[RPA@r2SCAN] YGaN2 (space group R-3m): formation energy = -0.9 eV per atom